Calculated properties

PtGeTe (space group P2$_{1}$3) by r2SCAN+rVV10, from the elastic constants => v$_{L}$ (polycrystal) 4.63 km s⁻¹, shear-wave speed in the polycrystal 2.68 km s⁻¹, elastic Debye temperature 322 K
CuGeAsSe (space group Pmn2$_{1}$) by r2SCAN, from the elastic constants => v$_{L}$ (polycrystal) 4.59 km s⁻¹, shear-wave speed in the polycrystal 2.52 km s⁻¹, elastic Debye temperature 297 K
NbTiC$_{2}$ (space group R$\bar{3}$m) by r2SCAN, from the elastic constants => v$_{L}$ (polycrystal) 9.43 km s⁻¹, shear-wave speed in the polycrystal 5.74 km s⁻¹, elastic Debye temperature 855 K
Tl$_{3}$BS$_{3}$ (space group P2$_{1}$/m) by r2SCAN+rVV10, from the elastic constants => v$_{L}$ (polycrystal) 2.26 km s⁻¹, shear-wave speed in the polycrystal 1.12 km s⁻¹, elastic Debye temperature 126 K
pseudowollastonite-type barium germanate by r2SCAN, from the elastic constants => v$_{L}$ (polycrystal) 4.69 km s⁻¹, shear-wave speed in the polycrystal 2.53 km s⁻¹, elastic Debye temperature 317 K
Ca2VN3 (space group C2/c) by r2SCAN, from the elastic constants => v$_{L}$ (polycrystal) 7.18 km s⁻¹, shear-wave speed in the polycrystal 4.01 km s⁻¹, elastic Debye temperature 547 K